{"formula": "AlTi2O4", "sg": "Fd-3m", "xc": "r2SCAN+U", "energy of formation [eV/atom]": -3.07}
{"formula": "MgZr2N3", "sg": "Pnma", "xc": "r²SCAN", "energy of formation [eV/atom]": -1.75}